When an O atom (bonded to 3 In; 3.95 Å from the defect) at interstitial H (charge -1; as a hydroxyl; nearest metals Zn at 2.4 Å, Zn at 2.4 Å, Ga at 2.6 Å, In at 2.9 Å and In at 3.5 Å) in underdense amorphous InGaZnO₄ of density 5.24 g/cm³ is calculated with r2SCAN (remark: such values missed their lab check; a learned potential made the glass; it may ionize in a larger cell; metals trap two of the electrons, and in HSE06 such forms are almost never as stable as charge +1), the quadrupole coupling C_Q of ¹⁷O is 4.59 MHz and the field-gradient asymmetry η is 0.59.